- HfO2 (hafnium(IV) oxide) in P4_2/nmc, tetragonal, (110)-plane biaxial strain: +3%: GGA-PBEsol (remark: without LO-TO splitting) ω_max(Γ) 649 cm⁻¹ [experiment: unstrained HfO2 (monoclinic, P21/c): highest zone-centre phonon = 774 cm⁻¹ (highest Raman-active mode, Raman spectroscopy)]
- PbSr3O4 in Amm2, orthorhombic, (100)-plane biaxial strain: +3%: HSE06 hybrid DFT theoretical bandgap energy 2.82 eV